Computed values

formula, symmetry, theory, remark, electron effective mass m* [mₑ]
SrZnGa2O5, C2, r2SCAN, -, 0.27
Ba2B2S5, P1, TASK, doubtful, 2.44
RbNaAg4Au2S4, C2/m, r²SCAN+D3(BJ), -, 0.39
BaCa4O5, C2/m, vdW-DF-cx, -, 0.54
Ba2AuP, R-3m, TASK, -, 0.41
NaAgCdSnS4, I-4, r2SCAN, -, 0.22
ZrSn2S6, C2/m, BEEF-vdW, doubtful, 1.17
InAl5As3P3, P3m1, WC, -, 0.33